Calculated properties

| Formula | Space group | Case | Method | DOS within ~0.2 eV of EF [states/eV per atom] |
|---|---|---|---|---|
| tetragonal NiLaSi(100) slab | I41md | film 4.2 angstroms in thickness | PBE | 0.936 |